Crystal	Space group	Method	r2SCAN gap without SOC [eV]
LaAg3P2S8	C2/c, monoclinic	r2SCAN meta-GGA	2.30
Cs3AuF2	Pmc2_1, orthorhombic	r2SCAN meta-GGA	2.77
Pb3PoO4Br2	Amm2, orthorhombic	r2SCAN meta-GGA	2.09
LaHfSbO6	P312, trigonal	r2SCAN meta-GGA	4.09
BiCd2O2(PO4)	Cmc2_1, orthorhombic	r2SCAN meta-GGA	3.32
LiAl2(OH)6Cl layered double hydroxide	-	r2SCAN meta-GGA	5.79
RbNaLiAs	R3m, rhombohedral	r2SCAN meta-GGA	0.28
Sn3(P2O7)2	P-1	r2SCAN meta-GGA	3.79